First-principles data

Calculations on A15 Nb3Al (space group Pm-3n) with DFT (r2SCAN) yield a plasma frequency of 4.39 eV, a root-mean-square Fermi velocity of 2.75 ×10⁵ m/s and a ρλ of 7.63 ×10⁻¹⁶ Ω m². With DFT (r2SCAN), we obtain for ordered In0.5Ga0.5 (space group C2/m, No. 12) an In-site Vzz of -3.69 ×10²¹ V/m², a (Vxx − Vyy)/Vzz at the In site of 0.76, an absolute value of the nuclear quadrupole coupling constant of indium of 68.9 MHz, a highest nuclear quadrupole resonance frequency of indium of 10.9 MHz, a Ga-site Vzz of -5.60 ×10²¹ V/m² and a (Vxx − Vyy)/Vzz at the Ga site of 0.06. Calculations on Mg3NiAg2 (space group P4/mmm, No. 123) with DFT (r2SCAN) yield a plasma frequency of 6.35 eV, a root-mean-square Fermi velocity of 8.03 ×10⁵ m/s, a ρλ of 11.3 ×10⁻¹⁶ Ω m², a minimum plasma frequency of 5.74 eV, a maximum Drude plasma frequency of 6.64 eV and a product of bulk resistivity and mean free path (ρ0λ) along the optimal axis of 10.2 ×10⁻¹⁶ Ω m². Calculations on WCrB (space group Pnma, No. 62) with DFT (r2SCAN) yield a bulk modulus B of 336 GPa. Calculations on MgRhBi2 (space group P-3m1, No. 164) with DFT (r2SCAN) yield a total DOS at the Fermi energy calculated with SOC of 0.42 per eV per atom. Calculations on Co2GaSe4 (space group Fd-3m) with DFT (r2SCAN) yield a Co magnetic moment of 0.64 Bohr magnetons, a Ga magnetic moment of 0.03 Bohr magnetons and a Se magnetic moment of -0.06 Bohr magnetons. Calculations on ordered Ba0.5Sr0.5 (space group Cmmm, No. 65) with DFT (r2SCAN) yield a reflectance at 450 nm of 49 %, a reflectance at 550 nm of 55 %, a reflectance at 633 nm of 57 % and a reflectance at 650 nm of 57 %. With DFT (r2SCAN), we obtain for Ni5P2 (space group Ibam, No. 72) a ⟨q_Bader⟩(Ni) of 0.16 e and a ⟨q_Bader⟩(P) of -0.41 e.